A (001) surface slab of Ni4Al (film thickness ~7 Å) was studied in PBEsol+DMFT, where its highest long-lived on-site d-electron moment in the paramagnetic (PM) phase equals 0.310 μ_B, its highest instantaneous on-site magnetic moment of the d electrons equals 1.003 μ_B and its quasiparticle mass enhancement 1/Z equals 2.041.
A neutral Ga vacancy defect (VGa) in trigonal Co2Ga2Sn (P-3m1) (supercell size: 30 atoms) was studied in PBEsol (remark: doubtful), where its total spin magnetic moment of the cell equals 0.825 μ_B and its largest local magnetic moment (spin contribution) equals 0.131 μ_B.
Within HSE12s, Ti3Ru4Al (Pmmm) is found to have a density of electronic states g(E) within roughly 0.4 eV on either side of the Fermi level of 0.300 states/eV per atom.
A neutral B vacancy in Mg2Ir5ZnB2 (P4/mbm) (40-atom cell, from the pure elements) was studied in BEEF-vdW (remark: doubtful: it includes the strain energy of another functional's geometry), where its E_form equals 1.93 eV.
Within PBEsol, a neutral Mn vacancy defect (VMn) in tetragonal MnPt5P (P4/mmm) (supercell size: 28 atoms) is found to have a density of electronic states g(E) within roughly 0.4 eV on either side of the Fermi level of 0.591 states/eV per atom, a spin polarization around the Fermi energy of 29.64 %, a total spin magnetic moment of the cell of 12.49 μ_B and a largest local magnetic moment (spin contribution) of 3.868 μ_B.
orthorhombic Ca3MgAg2Tl6Al3 (F222) was studied in r2SCAN, where its mean atomic volume equals 25.0 A^3/atom.
Within r2SCAN, the (110) facet of orthorhombic Hf3CuC (Cmcm) (12.6 Å slab) is found to have a density of electronic states g(E) within roughly 0.2 eV on either side of the Fermi level of 0.572 states/eV per atom.
Within HSE06, Sn substituting for As (site 6 of 6) in InGa3Al2As6 (P1) (1 in 12) (remark: doubtful: it includes the strain energy of another functional's geometry) is found to have an energy of substitution of 2.55 eV.